Simulation summary

| compound | case | functional | remark | result |
|---|---|---|---|---|
| gaseous C4F10 | name: decafluorobutane | G0W0@ωB97X-D3(BJ)//ωB97X-D3(BJ) | not checked against measurements | binding energy of occupied level 11 (counted from the highest, with levels of like energy grouped) 20.6 eV; binding energy of occupied level 12 (counted from the highest, with levels of like energy grouped) 21.2 eV; binding energy of occupied level 13 (counted from the highest, with levels of like energy grouped) 21.4 eV; binding energy of occupied level 14 (counted from the highest, with levels of like energy grouped) 21.9 eV; binding energy of occupied level 15 (counted from the highest, with levels of like energy grouped) 23.3 eV; binding energy of occupied level 16 (counted from the highest, with levels of like energy grouped) 24.2 eV |
| gaseous SiEt2 | name: diethylsilicon | G0W0@ωB97X-D3(BJ)//ωB97X-D3(BJ) | not checked against measurements | binding energy of occupied level 11 (counted from the highest, with levels of like energy grouped) 20.8 eV; binding energy of occupied level 12 (counted from the highest, with levels of like energy grouped) 24.1 eV |